gas-phase DEA reaction SF5Cl + e⁻ → SF5 + Cl⁻
functional: ωB97M-V//ωB97X-D3(BJ)
remark: not checked against measurements
thermodynamic energy threshold E_thr at 0 K: -1.08 eV

ion-pair production in the gas phase (e + BCl3(AsH3) → BCl2(AsH3)⁺ + Cl⁻ + e)
functional: CCSD(T)//ωB97X-D3(BJ)
remark: not checked against measurements
thermodynamic energy threshold E_thr at 0 K: 7.03 eV

ion-pair production in the gas phase (e + SiFClBr2 → SiClBr2⁺ + F⁻ + e)
functional: r2SCAN-D4//ωB97X-D3(BJ)
remark: not checked against measurements
thermodynamic energy threshold E_thr at 0 K: 10.79 eV

gas-phase DEA channel B(SiH3)3 + e⁻ → B(SiH3)2⁻ + SiH3
functional: r2SCAN-D4//ωB97X-D3(BJ)
remark: not checked against measurements
thermodynamic energy threshold E_thr at 0 K: 1.46 eV

the gas-phase ion-pair formation e⁻ + GaMe2(OCH2CF3) → GaMe(OCH2CF3)⁺ + CH3⁻ + e⁻
functional: r2SCAN-D4//ωB97X-D3(BJ)
remark: not checked against measurements
thermodynamic energy threshold E_thr at 0 K: 9.67 eV

gas-phase dissociative electron attachment e⁻ + Hf(NH2)2(NMe2)2 → Hf(NH2)(NMe2)2 + NH2⁻
functional: r2SCAN-D4//ωB97X-D3(BJ)
remark: not checked against measurements
thermodynamic energy threshold E_thr at 0 K: 3.83 eV

the gas-phase dissociative electron attachment e⁻ + Cu(O2CH)2 → Cu(O2CH) + O2CH⁻
functional: r2SCAN-D4//ωB97X-D3(BJ)
remark: not checked against measurements
thermodynamic energy threshold E_thr at 0 K: 0.59 eV

gas-phase dissociative ionization e⁻ + EtCpH → EtCp⁺ + H + 2 e⁻, parent molecule: 1-ethylcyclopentadiene
functional: PBE0-D3(BJ)//ωB97X-D3(BJ)
remark: a ground state's spin is unsure
thermodynamic energy threshold E_thr at 0 K: 11.09 eV

gas-phase dissociative ionization e⁻ + SiMe2(vinyl) → SiMe2 + C2H3⁺ + 2 e⁻
functional: B2GP-PLYP-D3(BJ)//ωB97X-D3(BJ)
remark: not checked against measurements
thermodynamic energy threshold E_thr at 0 K: 11.73 eV

gas-phase reaction e + YFCl2 → YCl2 + F⁺ + 2e
functional: ωB97M-V//ωB97X-D3(BJ)
remark: not checked against measurements
thermodynamic energy threshold E_thr at 0 K: 24.26 eV

the gas-phase dissociative electron attachment e⁻ + SbH2(SH) → SbH2⁻ + SH
functional: r2SCAN-D4//ωB97X-D3(BJ)
remark: not checked against measurements
thermodynamic energy threshold E_thr at 0 K: 1.17 eV

the gas-phase dissociative ionization e⁻ + c-C4F8 → c-C4F7 + F⁺ + 2 e⁻, parent molecule: octafluorocyclobutane
functional: r2SCAN-D4//ωB97X-D3(BJ)
thermodynamic energy threshold E_thr at 0 K: 22.22 eV

ion-pair production in the gas phase (e + MoCl5(AsH3) → MoCl4(AsH3)⁺ + Cl⁻ + e)
functional: B2GP-PLYP-D3(BJ)//ωB97X-D3(BJ)
remark: not checked against measurements
thermodynamic energy threshold E_thr at 0 K: 6.69 eV

gas-phase dissociative ionization e⁻ + ZnMe(SiCl3) → ZnMe⁺ + SiCl3 + 2 e⁻
functional: B2GP-PLYP-D3(BJ)//ωB97X-D3(BJ)
remark: not checked against measurements
thermodynamic energy threshold E_thr at 0 K: 10.31 eV

gas-phase dissociative ionization e⁻ + Ir(cod) → Ir + cod⁺ + 2 e⁻, cod: 1,5-cyclooctadiene
functional: ωB97M-V//ωB97X-D3(BJ)
remark: not checked against measurements; includes a large, rough spin-orbit shift
thermodynamic energy threshold E_thr at 0 K: 11.52 eV

electron-induced heterolytic dissociation GaH2(AsH3) → GaH2⁻ + AsH3⁺ in the gas phase
functional: r2SCAN-D4//ωB97X-D3(BJ)
remark: not checked against measurements
thermodynamic energy threshold E_thr at 0 K: 9.05 eV